Calculated properties

Compound, Space group, System, Functional, Result
Ge2N2O, Imm2, -, r²SCAN, calculated minimum vertical band gap 3.494 eV
Ge4Ru3Si, P3m1, -2.25% biaxial strain in the (0001) plane, r²SCAN, ε_zz (z normal to the (0001) plane) 2.167 %
AlAsInSb, P3m1, "-3% uniaxial strain along [11-20], other dimensions held", LDA, mean nearest-neighbour distance 2.562 angstrom; shortest As nearest-neighbour distance 2.508 angstrom; longest As–X distance (X = first-shell neighbor) 2.599 angstrom
AsGa4N3, P-43m, -, vdW-DF-cx, G_VRH 66.44 GPa; E_Hill 168.0 GPa; C11 176.5 GPa; C12 90.02 GPa; C44 88.63 GPa